First-principles data

DFT (PBEsol) predicts that WMoNi2 in No. 123 has a mean density of states in a window of roughly ±0.2 eV centred on EF of 1.032 states/eV per atom, a G_Hill of 107.0 GPa, a Hill-averaged Young's modulus of 283.6 GPa, a second-order elastic constant C11 of 486.0 GPa, a second-order elastic constant C12 of 131.0 GPa and a second-order elastic constant C13 of 214.6 GPa.
r2SCAN+SOC gives Ca2ZnIn2 in C2/m a mean density of states in a window of roughly ±0.2 eV centred on EF of 0.523 states/eV per atom.
DFT (LDA) gives silicon diselenide in No. 164 a calculated smallest valence-to-conduction band gap at the same k-point of 1.062 eV.
DFT (LDA) predicts that palladium(II) fluoride in No. 225 has a formation energy of -0.97 eV atom⁻¹. As measured, PdF2 (phase not stated) has a formation enthalpy of -112 kcal/mol (298 K).
DFT (r2SCAN) predicts that La2Ag3Pd in Pmm2 (on the lattice of La2Ag3Ni) has a calculated E_gap of 0.00 eV.
DFT (PBEsol) predicts that yttrium oxytelluride in No. 139 (+1% biaxial strain in the (110) plane) (remark: doubtful) has an electron band mass of 1.90 m₀.
rev-vdW-DF2 predicts that TaW2S6 in No. 8 (+1.6% uniaxial strain along [010], other dimensions held) has a mean density of states in a window of roughly ±0.2 eV centred on EF of 0.313 states/eV per atom, an E_strained − E_unstrained of 2.919 meV per atom and an axial stress under uniaxial loading (tensile positive) of 3.388 GPa.
PET-OMat-S (machine-learned potential) predicts that In2BiSe in Imma has a formation energy of -0.17 eV atom⁻¹.
PET-MAD-S 1.6 (machine-learned potential) predicts that Y4AsP2Se in P2/m has a lowest optical-branch frequency at the BZ center (negative for an imaginary mode) of 91.19 1/cm.
DFT (r2SCAN) predicts that SnPtO4 in No. 65 (+0.75% biaxial strain in the (100) plane) has an E_strained − E_unstrained of 2.381 meV per atom and a mean biaxial stress (tension positive) of 4.327 GPa.
LAK gives PtCu2Al3 in No. 123 a calculated E_gap of 0.00 eV.
hybrid DFT (HSE06) gives HfNiSi3 in P2/m (+1.6% biaxial strain in the (100) plane) a volume of 15.0 A^3/atom.
DFT (LDA) gives Cs3RbIr2Cl2Br10 in No. 25 (at 2 GPa) a mean density of states in a window of roughly ±0.4 eV centred on EF of 0.787 states/eV per atom.
DFT (r2SCAN) predicts that Zn6SnSiNF in F-43m has a crystal density of 6.176 g/cm3, an average nearest-neighbor distance ⟨dNN⟩ of 2.264 Å, a lattice parameter a of 8.505 Å and a ⟨d⟩ from the Zn site to its 2 NNs of 2.126 Å.
DFT (r2SCAN) predicts that MgMnCu4Zn2 in No. 123 (+1.5% biaxial strain in the (100) plane) has a volume of 13.4 A^3/atom.
M11 predicts that CuCd2GaS4 in Pmn21 (on the lattice of CuCd2GaSe4) (remark: doubtful) has an optical constant k at λ = 589 nm of 0.000.